Computed values

formula & symmetry & system & method & remark & result \\
\hline
gallium(III) phosphide & F$\bar{4}$3m & interstitial Zn at the Ga core of the 30° Shockley partial, Burgers vector 1/6⟨112⟩, line along ⟨110⟩, glide plane (111), core structure: glide set, with its core atoms paired along the line, one defect per 15.4 Å of line & HSE06 on r2SCAN geometries & the same calculation in r2SCAN missed its lab check in Si & segregation energy to the dislocation with E$_{F}$ at VBM + 0.71 eV, sign chosen so that positive means attraction 1.42 eV; segregation energy to the dislocation with E$_{F}$ at VBM + 1.96 eV, sign chosen so that positive means attraction 1.75 eV \\
niobium metal & Im$\bar{3}$m & interstitial C at the 1/2⟨111⟩ edge dislocation, slip vector 1/2⟨111⟩ on (110), line sense along ⟨112⟩, one defect per 8.0 Å of dislocation length & RPBE on PBEsol geometries & the same calculation in r2SCAN missed its lab check in other metals & defect–dislocation interaction energy, with attraction counted as positive 0.37 eV \\
gallium(III) arsenide & F$\bar{4}$3m & Sb on As's site at the perfect screw dislocation, Burgers vector 1/2⟨110⟩, line along ⟨110⟩, core structure: glide set, reconstructed with a double period, one defect per 16.0 Å of line & r²SCAN & this method missed its lab check in Si & segregation energy to the dislocation with E$_{F}$ at VBM + 0.14 eV, sign chosen so that positive means attraction 0.35 eV; segregation energy to the dislocation with E$_{F}$ at VBM + 0.79 eV, sign chosen so that positive means attraction 0.35 eV \\
silicon & Fd$\bar{3}$m & Ti on Si's site at the perfect screw dislocation, Burgers vector 1/2⟨110⟩, line along ⟨110⟩, core structure: glide set, reconstructed with a double period, one defect per 15.4 Å of line & r²SCAN & this method missed its lab check & binding energy to the dislocation in charge state 0 (positive = attractive) 1.32 eV; binding energy to the dislocation in charge state -1 (positive = attractive) 1.54 eV \\